optB88-vdW predicts that TaNbWSe₄S₂ (Cm) (remark: doubtful: it includes the strain energy of another functional's geometry) has a mixing energy relative to TaNbWS₆ and TaNbWSe₆ in the Cm structure of -2.437 meV atom⁻¹.
r2SCAN+D3(BJ)-ATM gives TaNbWSe5S (Cm) (remark: doubtful: it includes the strain energy of another functional's geometry) a mixing energy relative to TaNbWS₆ and TaNbWSe₆ in the Cm structure of -5.870 meV atom⁻¹.